Simulation summary

We ran transition-state theory on r²SCAN+rVV10 on a single niobium adatom at an A-type step, with its square microfacet, on Ir(111) (remark: this method missed its lab check on barriers) and found that its adatom jump rate per path on the terrace at 25 °C is 7500 s⁻¹, its adatom jump rate per path on the terrace at 100 °C is 410000 s⁻¹, its adatom jump rate per path on the terrace at 250 °C is 3.9e+07 s⁻¹ and its adatom jump rate per path on the terrace at 400 °C is 4.8e+08 s⁻¹.
When a single hafnium adatom at an A-type step, with its square microfacet, on Os(0001) is calculated with transition-state theory on r²SCAN+rVV10 (remark: this method missed its lab check on barriers), the adatom jump rate per path on the terrace at 25 °C is 180000 s⁻¹, the adatom jump rate per path on the terrace at 100 °C is 4.7e+06 s⁻¹, the adatom jump rate per path on the terrace at 250 °C is 1.9e+08 s⁻¹ and the adatom jump rate per path on the terrace at 400 °C is 1.5e+09 s⁻¹.
When a single titanium adatom at an A-type step, with its square microfacet, on Hf(0001) is calculated with transition-state theory on r²SCAN+rVV10 with PBEsol's prefactor (remark: this method missed its lab check on barriers; the slab's magnetism may be an artefact), the adatom jump rate per path on the terrace at 25 °C is 3.7e+08 s⁻¹, the adatom jump rate per path on the terrace at 100 °C is 2.1e+09 s⁻¹, the adatom jump rate per path on the terrace at 250 °C is 1.4e+10 s⁻¹ and the adatom jump rate per path on the terrace at 400 °C is 4.2e+10 s⁻¹.
When a lone Sb adatom at a step of Ag(100) whose edge runs along a close-packed row is calculated with transition-state theory on RPBE with r²SCAN+rVV10's prefactor (remark: the same calculation in r2SCAN+rVV10 missed its lab check on barriers), the adatom jump rate per path on the terrace at 25 °C is 0.79 s⁻¹, the adatom jump rate per path on the terrace at 100 °C is 250 s⁻¹, the adatom jump rate per path on the terrace at 250 °C is 180000 s⁻¹ and the adatom jump rate per path on the terrace at 400 °C is 6.9e+06 s⁻¹.